Computed values

kusachiite (copper bismuthate) by r2SCAN => electrons per atom (filled shells, Bi 6s) 1.7, band centre from the valence band top (filled shells, Bi 6s) -9.09 eV, electrons per atom (filled shells, Bi 6p) 1.5, band centre from the valence band top (filled shells, Bi 6p) -4.11 eV, electrons per atom (filled shells, Cu 3d) 9.2, band centre from the valence band top (filled shells, Cu 3d) -2.70 eV
Fe4Ni15Sn (P4/mmm) by r2SCAN => electrons per atom (filled shells, Sn 5p) 3.1, band centre from the Fermi level (filled shells, Sn 5p) -4.78 eV
YScIr₂ (P4/mmm) by r2SCAN => electrons per atom (filled shells, Y 4d) 2.2, band centre from the Fermi level (filled shells, Y 4d) -2.88 eV, electrons per atom (filled shells, Sc 3d) 1.8, band centre from the Fermi level (filled shells, Sc 3d) -2.88 eV, electrons per atom (filled shells, Ir 5d) 8.1, band centre from the Fermi level (filled shells, Ir 5d) -2.75 eV
Gd₂AlSiI₂ (P3m1) by r²SCAN+rVV10 => electrons per atom (filled shells, I 5p) 5.2, band centre from the Fermi level (filled shells, I 5p) -3.91 eV
LiPuOTe (P4/nmm) by r2SCAN => electrons per atom (filled shells, Te 5s) 1.7, band centre from the valence band top (filled shells, Te 5s) -11.40 eV, electrons per atom (filled shells, Te 5p) 4.9, band centre from the valence band top (filled shells, Te 5p) -2.90 eV
Gd₃Au₃Bi₄ (I4̄3d) by r²SCAN+rVV10 => electrons per atom (filled shells, Bi 6s) 1.7, band centre from the valence band top (filled shells, Bi 6s) -10.92 eV, electrons per atom (filled shells, Bi 6p) 3.6, band centre from the valence band top (filled shells, Bi 6p) -2.61 eV
YAuSe₂ (Pc) by r2SCAN => electrons per atom (filled shells, Y 4d) 1.8, electrons per atom (filled shells, Au 5d) 9.5, band centre from the valence band top (filled shells, Au 5d) -3.81 eV, electrons per atom (filled shells, Se 4p) 4.7, band centre from the valence band top (filled shells, Se 4p) -2.66 eV
ZnGaAl (Amm2) by r2SCAN => electrons per atom (filled shells, Al 3p) 2.4, band centre from the Fermi level (filled shells, Al 3p) -4.70 eV
nickel niobate (NiNb₂O₆) (P1̄) by r²SCAN+U => electrons per atom (filled shells, Ni 3d) 8.1, band centre from the valence band top (filled shells, Ni 3d) -2.39 eV, electrons per atom (filled shells, Nb 4d) 2.6, band centre from the valence band top (filled shells, Nb 4d) -3.98 eV, electrons per atom (filled shells, O 2p) 4.9, band centre from the valence band top (filled shells, O 2p) -2.94 eV
AcMn₃Cr₄O₁₂ (Im3̄) by r²SCAN+U => electrons per atom (filled shells, Mn 3d) 4.9, band centre from the valence band top (filled shells, Mn 3d) -3.89 eV, electrons per atom (filled shells, Cr 3d) 4.1, band centre from the valence band top (filled shells, Cr 3d) -2.35 eV, electrons per atom (filled shells, Ac 6d) 1.1, band centre from the valence band top (filled shells, Ac 6d) -3.97 eV
NiWO4 (C2/m) by r²SCAN+U => electrons per atom (filled shells, Ni 3d) 8.2, band centre from the valence band top (filled shells, Ni 3d) -2.31 eV, electrons per atom (filled shells, W 5d) 3.1, band centre from the valence band top (filled shells, W 5d) -4.24 eV, electrons per atom (filled shells, O 2p) 4.9, band centre from the valence band top (filled shells, O 2p) -2.87 eV
PdAu₃Bi₄ (Pmm2) by r2SCAN => electrons per atom (filled shells, Pd 4d) 9.4, band centre from the Fermi level (filled shells, Pd 4d) -2.87 eV, electrons per atom (filled shells, Au 5d) 9.7, band centre from the Fermi level (filled shells, Au 5d) -4.70 eV, electrons per atom (filled shells, Bi 6s) 1.9, band centre from the Fermi level (filled shells, Bi 6s) -10.94 eV
Rb3Tb2DyTe6 (C2/m) by r²SCAN+rVV10 => electrons per atom (filled shells, Rb 4p) 6.0, band centre from the valence band top (filled shells, Rb 4p) -11.20 eV, electrons per atom (filled shells, Tb 5d) 1.8, electrons per atom (filled shells, Dy 5d) 1.8, electrons per atom (filled shells, Te 5s) 1.7, band centre from the valence band top (filled shells, Te 5s) -10.08 eV
CeAuAl₃ (I4mm) by r2SCAN => electrons per atom (filled shells, Ce 5d) 2.3, band centre from the Fermi level (filled shells, Ce 5d) -2.25 eV, electrons per atom (filled shells, Ce 4f) 1.1, band centre from the Fermi level (filled shells, Ce 4f) -0.42 eV, electrons per atom (filled shells, Au 5d) 9.5, band centre from the Fermi level (filled shells, Au 5d) -5.82 eV
V₂WMn (F4̄3m) by r2SCAN => electrons per atom (filled shells, V 3d) 4.0, band centre from the Fermi level (filled shells, V 3d) -1.58 eV, electrons per atom (filled shells, W 5d) 5.1, band centre from the Fermi level (filled shells, W 5d) -2.51 eV, electrons per atom (filled shells, Mn 3d) 5.9, band centre from the Fermi level (filled shells, Mn 3d) -2.09 eV
KBa₂AcF₈ (I4̄m2) by r2SCAN => electrons per atom (filled shells, K 3p) 6.0, band centre from the valence band top (filled shells, K 3p) -8.91 eV, electrons per atom (filled shells, Ba 5p) 5.9, band centre from the valence band top (filled shells, Ba 5p) -8.03 eV, electrons per atom (filled shells, Ac 6d) 0.9, band centre from the valence band top (filled shells, Ac 6d) -1.31 eV
La₆FeSn₂ (Fm3̄m) by r2SCAN => electrons per atom (filled shells, Sn 5s) 1.4, band centre from the Fermi level (filled shells, Sn 5s) -6.94 eV, electrons per atom (filled shells, Sn 5p) 3.0, band centre from the Fermi level (filled shells, Sn 5p) -1.66 eV
SrCu₇Zn₅ (Imm2) by r2SCAN => electrons per atom (filled shells, Cu 3d) 9.8, band centre from the Fermi level (filled shells, Cu 3d) -3.06 eV, electrons per atom (filled shells, Zn 3d) 10, band centre from the Fermi level (filled shells, Zn 3d) -7.70 eV
Ti₄Nb₃Bi (P4/mmm) by r2SCAN => electrons per atom (filled shells, Ti 3d) 2.9, band centre from the Fermi level (filled shells, Ti 3d) -1.33 eV, electrons per atom (filled shells, Nb 4d) 4.4, band centre from the Fermi level (filled shells, Nb 4d) -1.55 eV, electrons per atom (filled shells, Bi 6s) 1.6, band centre from the Fermi level (filled shells, Bi 6s) -12.15 eV
Ta₂Mo₄Ga₃C₃ (C2/c) by r2SCAN => electrons per atom (filled shells, Ta 5d) 3.9, band centre from the Fermi level (filled shells, Ta 5d) -3.80 eV, electrons per atom (filled shells, Mo 4d) 5.2, band centre from the Fermi level (filled shells, Mo 4d) -3.49 eV, electrons per atom (filled shells, Ga 4s) 1.1, band centre from the Fermi level (filled shells, Ga 4s) -6.93 eV
Sc₅Ag₄Ga (P4/mmm) by r2SCAN => electrons per atom (filled shells, Sc 3d) 1.9, band centre from the Fermi level (filled shells, Sc 3d) -1.80 eV, electrons per atom (filled shells, Ag 4d) 9.7, band centre from the Fermi level (filled shells, Ag 4d) -5.37 eV, electrons per atom (filled shells, Ga 4s) 1.3, band centre from the Fermi level (filled shells, Ga 4s) -6.56 eV
PtPb₄ (P4/nbm) by r2SCAN => electrons per atom (filled shells, Pt 5d) 9.1, band centre from the Fermi level (filled shells, Pt 5d) -3.24 eV, electrons per atom (filled shells, Pb 6s) 1.8, band centre from the Fermi level (filled shells, Pb 6s) -8.28 eV, electrons per atom (filled shells, Pb 6p) 2.2, band centre from the Fermi level (filled shells, Pb 6p) -2.97 eV
BaLaZnRuO₆ (P1) by r2SCAN => electrons per atom (filled shells, Ba 5p) 5.9, band centre from the valence band top (filled shells, Ba 5p) -10.52 eV, electrons per atom (filled shells, La 5d) 1.2, band centre from the valence band top (filled shells, La 5d) -3.12 eV, electrons per atom (filled shells, La 4f) 0.2, band centre from the valence band top (filled shells, La 4f) -2.24 eV
Sc12Os3Br16 (P-1) by r²SCAN+rVV10 => electrons per atom (filled shells, Sc 3d) 1.8, band centre from the valence band top (filled shells, Sc 3d) -2.60 eV, electrons per atom (filled shells, Os 5d) 7.1, band centre from the valence band top (filled shells, Os 5d) -2.13 eV, electrons per atom (filled shells, Br 4p) 5.4, band centre from the valence band top (filled shells, Br 4p) -4.31 eV